DFT results

[r2SCAN meta-GGA] Zr4Nb2In3C3 [C2/c]: mean net atomic charge of Zr from Bader analysis = 1.59 e, mean net atomic charge of Nb from Bader analysis = 1.19 e, mean net atomic charge of In from Bader analysis = -0.82 e, mean net atomic charge of C from Bader analysis = -2.10 e
[r2SCAN+rVV10] K2TcBr5Cl [I4mm]: mean net atomic charge of K from Bader analysis = 0.88 e, mean net atomic charge of Tc from Bader analysis = 1.47 e, mean net atomic charge of Br from Bader analysis = -0.53 e, mean net atomic charge of Cl from Bader analysis = -0.60 e